First-principles data

rev-vdW-DF2 predicts that the band of the antisymmetric deformation of CH3 bonded to Al (6 modes per cell) at the reacting site after the step O-SiMe3* + [AlMe2(OiPr)]2 → O-Al2Me3(OiPr)2* + SiMe4 (earlier: SiMe3(NMe2) binds at O-H and loses NMe2 as HNMe2) on SiO2(101) (α-cristobalite, 4.9 single silanols/nm²) (1.6 nm² surface cell) (remark: not checked against measurements; the product may have lower forms) has an IR band intensity per simulation cell (electric field along the surface normal) of 2.5 km/mol.